Calculated properties

Li4Sr3Ti2N6 (C2/m) / r2SCAN with independent particles and HSE06's gap, at 589 nm / birefringence at 589 nm (if below the direct band gap) 0.161 / index of refraction at λ = 589 nm (if hν is below the direct bandgap) 2.42
Br2 Cl1 F1 (P2$_1$/m) / r2SCAN+rVV10 with independent particles and HSE06's gap, at 589 nm / birefringence at 589 nm (if below the direct band gap) 0.994 / index of refraction at λ = 589 nm (if hν is below the direct bandgap) 2.19
NaCaNbS4 (Pnma) / r2SCAN+rVV10 with independent particles and HSE06's gap, at 589 nm / birefringence at 589 nm (if below the direct band gap) 0.131 / index of refraction at λ = 589 nm (if hν is below the direct bandgap) 2.40
CsBr$_2$Cl (cesium dibromochloride) (Pmc2$_1$) / r2SCAN+rVV10 with independent particles and HSE06's gap, at 589 nm / birefringence at 589 nm (if below the direct band gap) 0.938 / index of refraction at λ = 589 nm (if hν is below the direct bandgap) 2.21